Simulation summary

We ran HSE06 on a complex of substitutional As and substitutional Mg (AsC–MgC) in diamond (C) (charge 0, spin 1/2, about C3v symmetry, nucleus: C with 4 C at 1.49 to 1.55 Å, 4.84 Å from the atom with the most spin, mean of 3 alike) and found that its isotropic ¹³C hyperfine coupling a is 5.32 MHz, its axial ¹³C hyperfine coupling b (A∥ = a + 2b) is 0.92 MHz, its net spin on the atom (in its Voronoi cell) is 0.007 electrons, its net s spin on the atom (in its PAW sphere) is 0.001 electrons and its net p spin on the atom (in its PAW sphere) is 0.002 electrons.

When a complex of Mg incorporated on the Si sublattice and P incorporated on the C sublattice (MgSi–PC) in 4H-SiC (4H polytype, charge +1, spin 1, on the quasi-cubic site of C and the quasi-cubic site of Si, about Cs symmetry, nucleus: C with 3 Si at 1.85 to 1.89 Å and 1 Mg at 2.11 Å, with the most spin, mean of 2 alike) is calculated with PBEsol on HSE06 geometries, the isotropic ¹³C hyperfine coupling a is 15.7 MHz, the axial ¹³C hyperfine coupling b (A∥ = a + 2b) is 17.9 MHz and the net spin on the atom (in its Voronoi cell) is 0.400 electrons.